Simulation summary

interstitial O near the a-HfO₂/a-In₂O₃ interface, 2.9 Å into the amorphous In2O3 from interface 2, bonded to 1 Hf + 2 In at charge +1, bonded to 4 In at charge -2
functional: HSE
remark: one site in one model; its depth differs with its charge; this method missed its lab check
isotropic O-17 hyperfine coupling constant of the atom with the largest spin density, charge state -1: -72.9 MHz